Crystal, Case, Functional, Remark, Core-level Al 2p3/2 binding-energy shift (relative to the substrate's own line) [eV], Initial-state part of the Al 2p3/2 shift (relative to the substrate's own line) [eV], Final-state (screening) part of the Al 2p3/2 shift (relative to the substrate's own line) [eV]
"Al₂O₃ (amorphous, 7.2 surface F per nm²)", "surface Al atom (bonded to F and 4 O, and to O of the adsorbate; 1.8 Å below the adsorbate-free surface's top heavy atom) beside intact adsorbed CoCp(CO)2, surface coverage 0.90 nm⁻²", r2SCAN ΔSCF on r2SCAN+rVV10 geometries, "its lab check passed, but had no case like this; one small patch, and a learned potential made the glass; the surface is metastable, as it has a lower form; a bond of the surface opens", 0.60, 0.56, 0.04